compound, system, theory, result
"Si(110), with one F on each top Si atom", "etch step (*Si)(*SiF)SiF2 + F(g) → (*SiF)SiF3 + *Si• (F• breaking the Si-Si back bond; once the site has reacted with 1 F2), 1.25 nm² cell", r2SCAN+rVV10, interatomic distance between the newly bonded Si and F atoms in the product 1.57 angstrom
SiO₂(101) surface in the α-cristobalite phase with a silanol number of 4.9 OH/nm² (single silanols), "etch step (*CH2)2(*O)SiF + HF(g) + NH3(g) → (*CH2)2SiF2 + *OH + NH3(g) (HF breaking the Si-O back bond, with NH3 as the proton's relay; CH2 in place of two of the site's O neighbours), cell area 1.63 nm²", r2SCAN+rVV10, interatomic distance between the newly bonded Si and F atoms in the product 1.61 angstrom; interatomic distance between the newly bonded O and H atoms in the product 0.97 angstrom